First-principles data

1. trigonal barium silicide: vdW-DF3-opt1 density of states N(E) averaged over approximately EF ± 0.2 eV 0.325 states/eV per atom, ⟨vF⟩ 5.624 10⁵ m/s
2. Pd₄NbTa [Cmmm], biaxially strained by -2% in the (001) plane: BEEF-vdW density of states N(E) averaged over approximately EF ± 0.2 eV 0.644 states/eV per atom
3. ZrTi₂Se₂Te₄ [P3m1], biaxially strained by +0.8% in the (0001) plane: r2SCAN+SOC density of states N(E) averaged over approximately EF ± 0.2 eV 0.523 states/eV per atom
4. TaNb3B4 [Pm-3m]: rev-vdW-DF2 density of states N(E) averaged over approximately EF ± 0.2 eV 0.216 states/eV per atom
5. SnAu₃ [Fm-3m]: DFT (r2SCAN) density of states N(E) averaged over approximately EF ± 0.2 eV 0.194 states/eV per atom, ⟨vF⟩ 11.92 10⁵ m/s, C11 99.83 GPa, C12 113.6 GPa, C44 14.20 GPa
6. sodium ferrate(V) [I4/mmm]: DFT-PBEsol (remark: not the ground state) density of states N(E) averaged over approximately EF ± 0.2 eV 0.308 states/eV per atom, spin polarisation in the vicinity of the Fermi level -19.57 %, maximum site-projected spin moment 2.871 μB
7. VAgS₂ [P6₃/mmc]: DFT-PBEsol density of states N(E) averaged over approximately EF ± 0.2 eV 0.471 states/eV per atom
8. GaZnSr₆ [Cmmm]: hybrid DFT (HSE06) density of states N(E) averaged over approximately EF ± 0.2 eV 0.516 states/eV per atom
9. alpha-ThSi2-type lanthanum disilicide: LAK density of states N(E) averaged over approximately EF ± 0.2 eV 0.411 states/eV per atom
10. Sn₄CuPt₃Ba₂ [P-4m2], uniaxial strain ε = +3% along [001]: DFT-PBEsol density of states N(E) averaged over approximately EF ± 0.2 eV 0.519 states/eV per atom, strain energy per atom 5.087 meV/atom, uniaxial stress (+ tensile, − compressive) 2.105 GPa
11. AlZnBa₂ [Imm2], biaxially strained by -1.5% in the (100) plane: optB88-vdW (remark: doubtful: the k-mesh, or the interpolation on it, may be too coarse) density of states N(E) averaged over approximately EF ± 0.2 eV 0.776 states/eV per atom, ⟨vF⟩ 3.600 10⁵ m/s, strain energy per atom 3.245 meV/atom
12. Ti₂OF₅ [Imm2]: DFT-PBEsol density of states N(E) averaged over approximately EF ± 0.2 eV 0.392 states/eV per atom, spin polarisation in the vicinity of the Fermi level 64.18 %, maximum site-projected spin moment 0.427 μB
13. NbTaN [P4/nmm]: HSE12 density of states N(E) averaged over approximately EF ± 0.2 eV 0.358 states/eV per atom
14. HgTe [P6422]: vdW-DF2 density of states N(E) averaged over approximately EF ± 0.2 eV 0.095 states/eV per atom
15. Bi₂RuZr₃Hf₃ [P-62m]: MGGAC density of states N(E) averaged over approximately EF ± 0.2 eV 0.843 states/eV per atom
16. Bi₃Cu₃Ag [I4mm]: hybrid DFT (HSE06) density of states N(E) averaged over approximately EF ± 0.2 eV 0.342 states/eV per atom
17. Mo₃W₂Nb₃ [Immm], biaxially strained by +1% in the (001) plane: DFT-PBEsol density of states N(E) averaged over approximately EF ± 0.2 eV 0.468 states/eV per atom, strain energy per atom 4.126 meV/atom, average in-plane stress (tensile positive) 3.884 GPa
18. IrHf₂Si₂ [P4/mbm], +1.5% shear deformation between [100] and [001]: DFT (r2SCAN) density of states N(E) averaged over approximately EF ± 0.2 eV 0.376 states/eV per atom, strain energy per atom 1.513 meV/atom, shear stress 1.988 GPa
19. SnSrS₃ [Pm-3m]: DFT (r2SCAN) density of states N(E) averaged over approximately EF ± 0.2 eV 0.395 states/eV per atom, GH 32.48 GPa, VRH-averaged elastic modulus E 83.08 GPa, C11 124.1 GPa, C12 31.94 GPa, C44 25.62 GPa
20. Al₂Zn₂Te₅ [P-3m1]: PBEsol+D3 density of states N(E) averaged over approximately EF ± 0.2 eV 0.196 states/eV per atom
21. AuPt₂Ni₂Sc [Imm2], (001) biaxial strain, ε∥ = +2.4%, ε⊥ = 0: hybrid DFT (HSE06) density of states N(E) averaged over approximately EF ± 0.2 eV 0.446 states/eV per atom, strain energy per atom 21.27 meV/atom, average in-plane stress (tensile positive) 8.914 GPa
22. TiNi3Au2 [Cmmm]: HISS density of states N(E) averaged over approximately EF ± 0.2 eV 0.319 states/eV per atom
23. Al₄NiRhRu₂ [P4mm]: DFT (r2SCAN) (remark: doubtful) density of states N(E) averaged over approximately EF ± 0.2 eV 0.459 states/eV per atom
24. CuMn₄Hf₅ [P4/mmm]: DFT-PBEsol density of states N(E) averaged over approximately EF ± 0.2 eV 1.067 states/eV per atom, spin polarisation in the vicinity of the Fermi level -34.27 %, maximum site-projected spin moment 0.869 μB
25. Mn3FeNi2 [P4/mmm]: OFR2 density of states N(E) averaged over approximately EF ± 0.2 eV 0.693 states/eV per atom, spin polarisation in the vicinity of the Fermi level 9.57 %, maximum site-projected spin moment 3.577 μB
26. Ga₄SbBi₃ [P-43m]: hybrid DFT (HSE06) density of states N(E) averaged over approximately EF ± 0.2 eV 0.015 states/eV per atom
27. PuNTe [P4/nmm], (001) biaxial strain, ε∥ = +3%, ε⊥ = 0: DFT (r2SCAN) density of states N(E) averaged over approximately EF ± 0.2 eV 0.591 states/eV per atom, spin polarisation in the vicinity of the Fermi level 33.88 %, maximum site-projected spin moment 4.102 μB
28. Np₂KTe₆ [Immm], biaxially strained by +3% in the (001) plane: DFT-PBEsol density of states N(E) averaged over approximately EF ± 0.2 eV 1.770 states/eV per atom, spin polarisation in the vicinity of the Fermi level 89.98 %, strain energy per atom 14.06 meV/atom, average in-plane stress (tensile positive) 2.190 GPa
29. MoSi₄C₅ [R3m], biaxially strained by -0.5% in the (0001) plane: GFN1-xTB (tight binding) density of states N(E) averaged over approximately EF ± 0.2 eV 0.160 states/eV per atom
30. Cu₂Rh₅Mn [I4/mmm], (100) biaxial strain, ε∥ = +1.6%, ε⊥ = 0: hybrid DFT (HSE06) density of states N(E) averaged over approximately EF ± 0.2 eV 0.630 states/eV per atom, spin polarisation in the vicinity of the Fermi level 27.36 %, maximum site-projected spin moment 4.297 μB, strain energy per atom 8.487 meV/atom, average in-plane stress (tensile positive) 6.100 GPa
31. orthorhombic CuSrO₂, uniaxial strain ε = +2% along [010]: DFT (r2SCAN) density of states N(E) averaged over approximately EF ± 0.2 eV 0.356 states/eV per atom, spin polarisation in the vicinity of the Fermi level -69.94 %, maximum site-projected spin moment 0.567 μB, strain energy per atom 2.221 meV/atom, uniaxial stress (+ tensile, − compressive) 2.672 GPa
32. CuAuNiSn2 [P3m1]: LAK density of states N(E) averaged over approximately EF ± 0.2 eV 0.298 states/eV per atom